ordered Hf0.2Zr0.6Ti0.2N (space group I4mm) was studied in r2SCAN+SOC, where its average DOS within approximately ±0.4 eV of the Fermi level equals 0.358 states/eV per atom.
Within r2SCAN meta-GGA, Zr_V in L12 VCo3 (1 of 8 replaced) is found to have an average DOS within approximately ±0.4 eV of the Fermi level of 0.865 states/eV per atom.
SnZr2MoS8 (space group C2/m) was studied in BLYP, where its average DOS within approximately ±0.4 eV of the Fermi level equals 0.418 states/eV per atom.
Hf_Sc (next to 12 Al, 3 La and 1 Sc) in LaSc3Al8 (space group Cm) (1 of 9 replaced) was studied in DFT (PBEsol), where its average DOS within approximately ±0.4 eV of the Fermi level equals 0.573 states/eV per atom.
Within r2SCAN meta-GGA, neutral Va_Sn in SrAu2ZnSn (space group I-4m2) (25-atom supercell) is found to have an average DOS within approximately ±0.4 eV of the Fermi level of 0.431 states/eV per atom.
Pb_Sn in SnPt4Se10 (space group P-3m1) (1 of 4 replaced) was studied in rVV10, where its average DOS within approximately ±0.4 eV of the Fermi level equals 0.270 states/eV per atom.
Pd8Ni3Pt (space group P1) was studied in r2SCAN meta-GGA, where its average DOS within approximately ±0.4 eV of the Fermi level equals 0.956 states/eV per atom, its spin polarisation in the vicinity of the Fermi level equals -43.93 % and its maximum site-projected spin moment equals 1.205 μB.
Within DFT-LDA, Zn_Pt in PtTe (space group R-3m) (1 of 14 replaced) is found to have an average DOS within approximately ±0.4 eV of the Fermi level of 0.465 states/eV per atom.
Neutral Va_K in KTiS2 (space group R3m) (28-atom supercell) was studied in DFT-LDA, where its average DOS within approximately ±0.4 eV of the Fermi level equals 0.667 states/eV per atom.
Within GAM, Bi substituting for V (site 2 of 2) in Zr3V3C (space group Fd-3m) (1 in 12) is found to have an average DOS within approximately ±0.4 eV of the Fermi level of 1.349 states/eV per atom.
Within r2SCAN+rVV10, TaCo2Te3 (space group P21/m) is found to have an average DOS within approximately ±0.4 eV of the Fermi level of 0.439 states/eV per atom, a spin polarisation in the vicinity of the Fermi level of -44.78 % and a maximum site-projected spin moment of 1.596 μB.
1T-niobium diselenide was studied in MS2, where its average DOS within approximately ±0.4 eV of the Fermi level equals 0.529 states/eV per atom.
Within r2SCAN meta-GGA, C_N (next to 3 Sc and 3 Zr) in Sc5Zr3N8 (space group R-3m) (1 of 16 replaced) is found to have an average DOS within approximately ±0.4 eV of the Fermi level of 0.184 states/eV per atom.
Within r2SCAN+rVV10, Cl_S in Hf3SSe3Te2 (space group P3m1) (1 of 4 replaced) is found to have an average DOS within approximately ±0.4 eV of the Fermi level of 0.252 states/eV per atom.
Within r2SCAN meta-GGA, neutral Va_Zr (site 4 of 4) in Zr7C2N5 (space group C2/m) (42-atom supercell) is found to have an average DOS within approximately ±0.4 eV of the Fermi level of 0.219 states/eV per atom.
Neutral Va_C in ordered Hf1.5Zr0.5CN (space group C2/m) (32-atom supercell) was studied in HSE06 hybrid DFT, where its average DOS within approximately ±0.4 eV of the Fermi level equals 0.203 states/eV per atom.
Ba4GaO (space group Pmn21) was studied in optB88-vdW, where its average DOS within approximately ±0.4 eV of the Fermi level equals 0.805 states/eV per atom.
SrCuBi (space group P-6m2) was studied in optB88-vdW, where its average DOS within approximately ±0.4 eV of the Fermi level equals 0.245 states/eV per atom.
Pd_Si in 1T-silicon ditelluride (1 of 9 replaced) was studied in OFR2, where its average DOS within approximately ±0.4 eV of the Fermi level equals 0.368 states/eV per atom.
Within GFN1-xTB (tight binding), NbPtS3Se (space group Pm) (remark: doubtful: it relaxed to a cell whose proportions differ from the given one's by over 8%) is found to have an average DOS within approximately ±0.4 eV of the Fermi level of 0.644 states/eV per atom.
Neutral N_C in Hf3C2N (space group P-3m1) (54-atom supercell) was studied in optB88-vdW, where its average DOS within approximately ±0.4 eV of the Fermi level equals 0.169 states/eV per atom.
Ta substituting for Nb in TiNbRu2 (space group P4/mmm) (1 in 8) was studied in HISS (remark: doubtful: the cells may differ in a second way, such as a distortion that only some of them made, so their differences needn't come from the stated change), where its average DOS within approximately ±0.4 eV of the Fermi level equals 0.484 states/eV per atom.
Neutral P_N (site 1 of 2) in Al5N4P (space group I-4m2) (50-atom supercell) was studied in HSE06 hybrid DFT, where its average DOS within approximately ±0.4 eV of the Fermi level equals 0.017 states/eV per atom.
Within HSE06 hybrid DFT, Zr3Pd2NiAl3 (space group P-62m) is found to have an average DOS within approximately ±0.4 eV of the Fermi level of 0.319 states/eV per atom.
Within SCAN+rVV10, Sr2Pt3InGe4 (space group P-4m2) is found to have an average DOS within approximately ±0.4 eV of the Fermi level of 0.400 states/eV per atom.
Ta_Zr (next to 6 Hf and 6 Zr) in HfZr2 (space group P-62m) (Ta doping level: 25%) was studied in MS0, where its average DOS within approximately ±0.4 eV of the Fermi level equals 1.153 states/eV per atom.
Within DFT (PBEsol), Ta4GaC3 (space group P63/mmc) is found to have an average DOS within approximately ±0.4 eV of the Fermi level of 0.294 states/eV per atom.
BaPtZn (space group P63/mmc) was studied in OFR2 (remark: doubtful), where its average DOS within approximately ±0.4 eV of the Fermi level equals 0.400 states/eV per atom.
Within DFT (PBEsol), PdCuTe4 (space group P2/m) (remark: doubtful: this method may have relaxed the cell to another structure than the given one) is found to have an average DOS within approximately ±0.4 eV of the Fermi level of 0.547 states/eV per atom.
Within r2SCAN meta-GGA, neutral Va_Ca (9-fold site) in Ca5Cu2In (space group Fmmm) (32-atom supercell) is found to have an average DOS within approximately ±0.4 eV of the Fermi level of 0.615 states/eV per atom.
Neutral Va_Pd (site 5 of 5) in Pd12CuSb3 (space group P4/mmm) (32-atom supercell) was studied in DFT (PBEsol), where its average DOS within approximately ±0.4 eV of the Fermi level equals 0.558 states/eV per atom.
Within BEEF-vdW, neutral H_i in TiNb2WAl12 (space group Cmm2) (48-atom supercell) is found to have an average DOS within approximately ±0.4 eV of the Fermi level of 0.224 states/eV per atom.